First-principles data

r2SCAN run on Sr4Nb2O9 in #176, Sr 3d core level, reference: strontium, in space group 225 finished: core-level binding energy referenced to the VBM = 131.12 eV, XPS chemical shift = -3.08 eV, core-level shift in the initial-state approximation = -4.86 eV, screening contribution to ΔEB = 1.79 eV
r2SCAN run on AgAlSi2O6 in #15, Si 2p core level, reference: silicon, in space group 227 finished: core-level binding energy referenced to the VBM = 101.07 eV, XPS chemical shift = 2.28 eV, core-level shift in the initial-state approximation = -0.20 eV, screening contribution to ΔEB = 2.49 eV
HSE06 run on Mg3Ge6Sb8 in #212, Mg 2p3/2 core level finished: core-level binding energy referenced to the VBM = 49.54 eV
r2SCAN run on ZnBe2Se3 in #9, Zn 2p core level, reference: zinc, in space group 194 finished: core-level binding energy referenced to the VBM = 1021.17 eV, XPS chemical shift = -0.63 eV, core-level shift in the initial-state approximation = -1.78 eV, screening contribution to ΔEB = 1.15 eV